| formula | case | method | remark | ¹⁷O quadrupolar coupling constant C_Q [MHz] |
|---|---|---|---|---|
| InGaZnO4 (amorphous) | O atom (bonded to 2 In and 1 Ga; to 2 In and 2 Ga without the defect; 3.72 Å from the defect) at interstitial H (charge +1; as a hydroxyl; nearest metals Ga at 2.3 Å, In at 2.6 Å, Ga at 2.6 Å, Zn at 2.7 Å and Ga at 2.9 Å) | HSE06 on r2SCAN geometries | such values missed their lab check; a learned potential made the glass | 3.65 |